Within r²SCAN+U, LiV2O5F (Cm) is found to have a density of 3.40 g/cm³ and an energy above competing phases of 35 meV/atom.
MnO4Pt (Fdd2) was studied in r2SCAN, where its energy above competing phases equals 15 meV/atom.
Within derived from r²SCAN and from the RPA on formation and cohesion (on PBEsol's orbitals), wurtzite aluminum nitride is found to have an excess of the RPA's formation energy over the functional's of 0.08 eV per atom.
Within r2SCAN, Bi2IInO4 (P4/mmm) is found to have a net magnetic moment of 0.00 μB per atom.
K2CuAgC4 (P42/mnm) was studied in HSE06, where its computed least direct gap equals 3.29 eV.
AsF8Pb (C2/m) was studied in r²SCAN+rVV10, where its share of Pb s in the valence edge equals 32 %.
Experimentally, MnNb2O6 (manganocolumbite, Pbcn) has a density of 5.28 g/cm³. manganese niobate (MnNb2O6) (P4_2/mnm) was studied in r2SCAN, where its density equals 5.31 g/cm³ and its cohesive energy equals 6.40 eV/atom.
CsPRh (P6_3/mmc) was studied in r²SCAN+rVV10, where its density equals 5.65 g/cm³, its energy above competing phases equals 308 meV/atom, its cohesive energy equals 3.80 eV/atom and its states at Fermi level equals 0.83 per eV per atom.
BiPd4Sn7 (P-43m) was studied in r2SCAN, where its density equals 8.74 g/cm³, its energy above competing phases equals 33 meV/atom, its cohesive energy equals 3.76 eV/atom and its states at Fermi level equals 0.43 per eV per atom.
Sc2IrO6 (P-31m) was studied in r2SCAN, where its net magnetic moment equals 0.00 μB per atom.
Measurements on KFeS2 (phase not stated) find an ordered moment of 2.37 μB (single crystal, for Fe, 77 K, neutron diffraction). Within r2SCAN, potassium dithioferrate (KFeS2) (P2_1/c) is found to have a largest atomic moment of 3.32 μB, a magnetisation of 0.00 T and a lead of parallel spins over the best other order of -558 meV per magnetic atom.
Within r2SCAN, Ni4Sb4Zr3 (I-42m) is found to have a net magnetic moment of 0.00 μB per atom.